Calculated properties

C11b MoSi$_{2}$(110)/O/C11b MoSi$_{2}$(110) junction with 2.8 O atoms/nm², bottom-to-top order, close-packed directions parallel | r²SCAN (remark: an idealized interface) | average QTAIM (Bader) charge of the interlayer O atoms: -1.70 e | smallest distance between an oxygen atom and any silicon atom: 1.69 angstrom | smallest distance between an oxygen atom and any molybdenum atom: 2.00 angstrom
amorphous In-Ga mixed oxide with a molar In-to-Ga ratio of 1:1, Ga atom (bonded to 4 O; 3.48 Å from the defect) at an O vacancy holding two H (charge +2; as one H on metal and a hydroxyl; the missing O was bonded to 1 In and 2 Ga; nearest metals In at 2.0 Å, Ga at 2.2 Å, Ga at 2.2 Å, Ga at 3.2 Å and In at 3.3 Å) | r²SCAN (remark: not checked against measurements; a learned potential made the glass; the structure isn't a minimum in HSE06; without the cell's charged background, about 0.2 eV higher per unit of positive charge; with the core hole its sign may differ) | initial-state Ga 1s core-level binding energy shift relative to the Ga average in the defect-free film: -0.01 eV | change in the atom's initial-state Ga 1s binding energy on introducing the defect: 0.03 eV
amorphous Al$_{2}$O$_{3}$ surface with OH at an areal density of 7.2 nm⁻², surface O atom (bonded to H and Al, and to Si of the adsorbate; level with the adsorbate-free surface's top heavy atom) beside intact adsorbed Si(nPr)Cl3, surface coverage 0.90 nm⁻² | r2SCAN on r2SCAN+rVV10 geometries (remark: one small patch, and a learned potential made the glass; the surface is metastable, as it has a lower form; at best metastable, as a reacted form is lower; a bond of the surface opens) | initial-state Bader charge of O (no core hole): -1.49 e | atoms-in-molecules (AIM) charge on O with the core vacancy present and its charge counted: -0.99 e
PRuZr (space group Pnma, No. 62), after r2SCAN structural relaxation, unit cell with b < a < c | r2SCAN + Boltzmann transport with a constant mean free path (remark: this method missed its lab check; the bands' parts of the mean Hall coefficient nearly cancel, so unequal scattering could change even its sign) | apparent carrier concentration from the magnitude of the mean Hall coefficient at 295 K: 39.3 ×10²² cm⁻³ | Hall mobility μ$_{H}$ at 295 K per nanometer of mean free path: 0.0920 cm²/Vs
amorphous mixed oxide of indium, gallium and zinc in the atomic proportions 2:1:1, Zn atom (bonded to 4 O; 3.49 Å from the defect) at an O vacancy (charge +2; the missing O was bonded to 2 Ga and 1 Zn; nearest metals Zn at 2.0 Å, Ga at 2.2 Å, Ga at 2.3 Å, Ga at 2.5 Å and Ga at 3.3 Å) | HSE06 on r2SCAN geometries (remark: such values missed their lab check; a learned potential made the glass) | electric quadrupole interaction constant C_Q(⁶⁷Zn): 5.8 MHz
clean MgO(100) surface, etch step HCl(g) → Cl (on 1 Mg) + H (on 1 O) (HCl splitting its H-Cl bond, starting over Mg and O), simulation cell of 1.41 nm² | r2SCAN+rVV10 | calculated band gap of the thin slab before the reaction step, including surface states: 4.07 eV | calculated bandgap of the thin slab with surface states in the adsorbed-product configuration: 4.15 eV
the reaction Ru(acac)2(CO)2* → Ru(acac)(CO)2* + acac* on Al-terminated RuAl(100), acac: acetylacetonate | rev-vdW-DF2 | d$_{TS}$(Ru-C), breaking bond: 3.20 angstrom | magnitude of the imaginary frequency at the transition state in the rigid-slab approximation: 38 cm^-1 | net adsorbate charge at the transition state from Bader analysis: -3.42 e | change in forward activation energy on including zero-point energy: -0.06 eV
monoclinic HfO$_{2}$ (space group P2$_{1}$/c, No. 14), substitutional lanthanum impurity at the hafnium site, net magnetization 1 μB (q = 0), 0 μB (q = -1) | DD-r2SCAN (remark: the host also self-traps holes; such values missed their lab check) | optical ionization energy (vertical) for hole detrapping from charge 0: 2.84 eV
Pt$_{7}$Zn$_{12}$ (space group Pbam, No. 55) | rev-vdW-DF2 | nearest-neighbor Pt-Pt distance: 2.788 angstrom | closest Pt-Zn contact: 2.617 angstrom | nearest-neighbor Zn-Zn distance: 2.607 angstrom
elementary step Ir(CH$_{2}$CHCH)* + * → Ir* + CH$_{2}$CHCH* on Ir(111) | RPBE//rev-vdW-DF2 (remark: this method puts whole depositions too far uphill) | ΔE$_{r}$ (each adsorbed species calculated separately): 0.46 eV
Pca2₁ HfO$_{2}$ with 3.12% Ca on cation sites, compensated by vacancies on 1.56% of O sites, (111) epitaxial film, 0% biaxial strain, alloy modeled by one Hf$_{31}$CaO$_{63}$ SQS | r2SCAN+rVV10 | volume per cation: 33.29 Å^3 | mean polar displacement of the anions from their fluorite sites: 0.276 angstrom | (σ$_{xx}$ + σ$_{yy}$)/2 with z along the plane normal, tensile positive: 0.2 GPa
bare Pt(111) surface, one impact of a neutral 6.8 eV Xe atom, incidence angle 45° from the surface normal, impact parameters 0.88 and 1.29 Å to two top-layer Pt atoms, slab at 0 K | RPBE molecular dynamics (remark: not checked against measurements; one trajectory, not a mean) | largest depth attained by Xe along the inward normal from the uppermost host atom (negative above it): -1.92 angstrom | greatest recoil energy of any of the slab's atoms: 1.64 eV
gas-phase dissociation In(OiPr)2 → In(OiPr) + OiPr | ωB97M-V//ωB97X-D3(BJ) (remark: not checked against measurements) | BDE(0 K): 1.23 eV
aniline adsorbed on hydroxylated bixbyite In2O3(111), with 3.4 bridging OH per nm², adsorbed without dissociation, 0.56/nm² | RPBE-D3//r2SCAN+rVV10 (remark: not checked against measurements; a bond of the surface opens) | adsorbate binding energy E$_{b}$ (more negative = stronger binding): -1.22 eV
Ir(CH$_{2}$CHCH$_{2}$)(CO)$_{3}$ on the silicon-terminated IrSi(011) surface, Miller index referred to axes b < a < c | rev-vdW-DF2 | r$_{max}$(C–C), adsorbate-internal bonds: 1.51 angstrom | longest C-O bond length in the adsorbate: 1.30 angstrom
the reaction BH2* → BH* + H* on Co(0001) | harmonic transition-state theory on RPBE//rev-vdW-DF2 | log10 of the forward rate constant in s⁻¹ at 200 °C: 12.0 | log10 of the forward rate constant in s⁻¹ at 300 °C: 12.3 | log10 of the forward rate constant in s⁻¹ at 400 °C: 12.5 | log10 of the reverse rate constant in s⁻¹ at 300 °C, per site at unit coverages: 11.9